When the reaction C5H13O2Si* + H2O → C5H14O3Si + H* at a full inhibitor layer of trimethoxy(propyl)silane (bound by Si(nPr)(OMe)3 + H* → SiC5H13O2* + CH4O; 2.0 per nm²) on amorphous WO3 with 4.1 OH per nm² (a model of tungsten's native oxide) (1.46 nm² cell) is calculated with r2SCAN+rVV10 (remark: one patch of a glass that a learned potential made), the d_TS(Si–O) of the bond formed in the reaction is 1.81 Å, the d_TS(H–O) of the bond formed in the reaction is 2.02 Å, the d_TS(O–H) of the bond cleaved in the reaction is 0.98 Å, the d_TS(Si–O) of the bond cleaved in the reaction is 2.14 Å, the lower bound on the imaginary frequency along the reaction coordinate at the transition state is 65 cm-1 and the ZPE(TS) − ZPE(separated reactants) is 0.11 eV.